First-principles data

| Formula | Case | Method | Sphere-integrated magnetic moment on the SiH fragment after 8.36 fs [Bohr magnetons] | Sphere-integrated magnetic moment on the SiH fragment after 17.41 fs [Bohr magnetons] | Sphere-integrated magnetic moment on the SiH fragment after 29.84 fs [Bohr magnetons] | Sphere-integrated magnetic moment on the SiH fragment after 43.39 fs [Bohr magnetons] | Sphere-integrated magnetic moment on the SiH fragment after 59.97 fs [Bohr magnetons] | Sphere-integrated magnetic moment on the SiH fragment after 78.38 fs [Bohr magnetons] |
|---|---|---|---|---|---|---|---|---|
| H-terminated 4H-SiC(0001) with one H bonded to every topmost Si | recoil ejection of SiH from the surface, kick 50° from the outward normal at a random open azimuth to the group SiH as a whole, which has 3 Si-C bonds to the surface and whose Si lies 1.49 Å below the highest atom, 0.98 nm² cell at 0 K, one trajectory after a recoil of 14.91 eV | r²SCAN molecular dynamics | 0.00 | 0.00 | 0.20 | 0.07 | 0.00 | 0.00 |